Task: estimate the WC result for the titanium vanadium nitride Ti5V3N2 (I4/mmm, No. 139) (remark: doubtful: it includes the strain energy of another functional's geometry).
Answer: formation energy per atom -0.81 eV/atom

Task: estimate the LDA result for Sc2SeSTe (Cm, No. 8) (remark: doubtful: it includes the strain energy of another functional's geometry).
Answer: formation energy per atom -1.70 eV/atom

Task: estimate the r2SCAN+D3(BJ) result for AsP3Te6 (Cm, No. 8).
Answer: formation energy per atom 0.14 eV/atom

Q: What does r2SCAN give for La4AsN3 (Pm-3m)?
A: The formation energy per atom is -1.31 eV/atom.

Task: estimate the PBEsol result for Rb3KIn4Sb4H4 (R3m, No. 160).
Answer: formation energy per atom -0.27 eV/atom

Task: estimate the PET-MAD-S 1.6 (machine-learned potential) result for the Nb-Au compound Nb4Au (C2/m, No. 12).
Answer: formation energy per atom -0.02 eV/atom

Task: estimate the LDA result for HfTiSiGeO8 (Imm2, No. 44) (remark: doubtful: it includes the strain energy of another functional's geometry).
Answer: formation energy per atom -3.02 eV/atom

Q: What does PET-MAD-S 1.6 (machine-learned potential) give for Y4N2Te3 (C2/m, No. 12)?
A: The formation energy per atom is -1.83 eV/atom.

Task: estimate the r2SCAN result for the strontium zinc oxide SrZnO2 (Pna21, No. 33) (remark: doubtful: it includes the strain energy of another functional's geometry).
Answer: formation energy per atom -2.26 eV/atom

Task: estimate the vdW-DF-cx result for CdHgZn6Se8 (P-42m) (remark: doubtful: it includes the strain energy of another functional's geometry).
Answer: formation energy per atom -0.54 eV/atom

Q: What does PBEsol give for Cs3KSc2In2O8 (C2/m, No. 12)?
A: The formation energy per atom is -2.10 eV/atom.

Q: What does HSE06 give for K2AuAgO4 (Amm2)?
A: The formation energy per atom is -0.65 eV/atom.

Task: estimate the r2SCAN result for In8As2PSb5 (Cm, No. 8).
Answer: formation energy per atom -0.27 eV/atom

Task: estimate the r2SCAN result for Pd3PtO2Cl4 (C2/m, No. 12).
Answer: formation energy per atom -0.58 eV/atom

Q: What does r2SCAN give for the iron rhodium sulfide FeRhS4 (P21/c, No. 14)?
A: The formation energy per atom is -0.50 eV/atom.

Q: What does LDA give for the Rh-Ni compound Rh3Ni5 (Cmmm, No. 65) (remark: doubtful: it includes the strain energy of another functional's geometry)?
A: The formation energy per atom is 0.06 eV/atom.